## ZrNi2Si2 in I4/mmm, Mn interstitial defect (Mn_{i})
r²SCAN results
change in total magnetic moment of the cell on adding one Mn atom: 4 μB